Calculated properties

Calculations on MnZn<sub>2</sub>As<sub>2</sub> (Pmmn) (pair: Mn Zn) with a learned potential, in random cells that it relaxed and DFT didn't yield an E<sub>ord</sub> (MLIP) of -6 meV atom⁻¹.
With a learned potential, in random cells that it relaxed and DFT didn't, we obtain for NiPd (R-3m) (pair: Ni Pd) an E<sub>ord</sub> (MLIP) of -19 meV atom⁻¹.